ZnHg$_5$Te$_6$ [I222, no. 23] / PBEsol (remark: doubtful: the cell and its end members may not have kept one structure) / energy of mixing ΔE$_{mix}$ (reference states: ZnTe and HgTe, both in space group P6422): 1.728 meV/atom